Computed values

With r²SCAN, we obtain for a substitutional Si impurity at the Ge site (Si_Ge) in manganese gallium germanide MnGaGe (P4/nmm) (1 in 8) (remark: doubtful: the cells may be in different spin or electronic states, so their differences needn't come from the stated change) a substitution energy E_sub of 0.0 eV. Calculations on a substitutional Hf impurity at the Nb site (Hf_Nb) (next to 4 Mo and 4 Rh) in intermetallic Nb4Mo3Rh (Pmmm) (1 in 16) with GGA-PBEsol yield a substitution energy E_sub of -0.5 eV.